- Pb2MnO4 [P4_2/mbc], compare: mixture: LDA against the same mixture relaxed again ΔE_LDA vs. competing-phase mixture 32 meV per atom
- BaCu4Ag [Cmmm], compare: mixture: LDA against the same mixture relaxed again ΔE_LDA vs. competing-phase mixture 82 meV per atom
- Sc4Ti15WN20 [P4/m], compare: mixture: LDA against the same mixture relaxed again ΔE_LDA vs. competing-phase mixture 31 meV per atom
- Fe7Ni8Ge8 [F-43m], compare: mixture: LDA against the same mixture relaxed again ΔE_LDA vs. competing-phase mixture 264 meV per atom